Simulation summary

Within DFT (r2SCAN), Nb2CH (space group P3m1, #156) is found to have a net magnetization of 0.00 μB/atom.